Simulation summary

* Ga2AlN3 (Imm2): Boltzmann equation in r²SCAN off-diagonal share of the lattice thermal conductivity at room temperature from r2SCAN Boltzmann transport 0.07 %, κ_L,max/κ_L,min at room temperature (r2SCAN, BTE) 1.31, r2SCAN BTE phonon thermal conductivity κ_ph in the direction of poorest heat conduction at room temperature 114.26 W/m·K, mean phonon Γ/ω at room temperature (r2SCAN BTE) 0.33 %, average lattice thermal conductivity at room temperature from the Boltzmann transport equation with r2SCAN 127.03 W/m·K
* Zr2CuGe4 (Cmcm): r²SCAN, with independent particles thin-film extinction coefficient (k) at λ = 365 nm 2.99, n_film(365 nm) 2.94
* ZnGaAlS4 (I-4): HSE06 hybrid DFT net magnetic moment μ 0.00 μB per atom
* LuZnGaO4 (P2/m), temperature: 600, bands: hse06, carriers: holes, doping: 19: perturbation theory (r²SCAN) electronic dielectric constant supplied to AMSET 3.9